crystal & space group & system & functional & remark & result \\
\hline
SrCuGe$_{2}$ & R$\bar{3}$m & - & MACE-MPA-0 (machine-learned potential) & - & bulk modulus 55 GPa \\
La3YSc4Sb4 & I4mm & - & GGA-PBEsol & - & lowest Γ-point phonon frequency excluding acoustic modes (imaginary reported as negative) 72.43 cm⁻¹ \\
Cs3LaLu2S6 & Cm & - & HSE & doubtful & directionally averaged hole effective mass (harmonic mean) 0.708 m_0 \\
AgAuZnGeSe4 & I-4 & - & r²SCAN & doubtful: the cell and its end members may not have kept one structure & alloy formation enthalpy from the I$\bar{4}$ parent compounds Ag$_{2}$ZnGeSe$_{4}$ and Au$_{2}$ZnGeSe$_{4}$ 0.078 meV/atom \\
Ga$_{2}$AlAs$_{3}$ & C222$_{1}$ & - & GGA-PBEsol & without LO-TO splitting & highest Γ-point phonon frequency 360 cm⁻¹ \\
Hf$_{2}$GaO & P6$_{3}$/mmc & - & r²SCAN-L & - & DOS near E$_{F}$ (about ±0.2 eV) 0.588 states/eV per atom \\
TiWPtAl$_{3}$ & Amm2 & -1% strain applied along the [010] axis & HISS & - & DOS near E$_{F}$ (about ±0.2 eV) 0.201 states/eV per atom; E(ε) − E(0) 0.627 meV/atom; uniaxial tensile stress (negative in compression) -1.540 GPa \\
monoclinic copper metaborate & C2/c, No. 15 & - & DFT-LDA & not the ground state & magnetic moment 0.00 μB per atom \\